Computed values

Task: estimate the LDA + Kubo-Greenwood on PBEsol geometries result for randomly distributed Ru_Ta substitutional defects in Ta (elemental tantalum) (space group Im-3m, #229) (12.0 per 100 lattice sites, atoms at rest, averaged over directions).
Answer: electrical resistivity in the T → 0 limit 18.4 μΩ·cm and residual electrical resistivity normalized by defect concentration 1.5 μΩ cm per % of sites